Computed values

compound, system, theory, remark, result
CdTe (cadmium telluride), substitutional Au impurity at the Cd site (Au_{Cd}), DD-RSH-CAM, -, Au–Te nearest-neighbour bond length for charge 0 2.73 Å; off-center displacement of Au (charge state 0) 0.05 Å; Au–Te nearest-neighbour bond length for charge -1 2.74 Å; off-center displacement of Au (charge state -1) 0.04 Å
Au-for-Mo substitution in a freestanding 2H-phase MoTe2 monolayer, -, DFT-HSE06, "such sites, shapes and spins missed their lab check", d(Au–Te) to the nearest neighbour at q = +2 2.67 Å; Q_B(Au) at q = +2 -0.43 e; d(Au–Te) to the nearest neighbour at q = +1 2.66 Å; Q_B(Au) at q = +1 -0.41 e; d(Au–Te) to the nearest neighbour at q = 0 2.65 Å; Q_B(Au) at q = 0 -0.41 e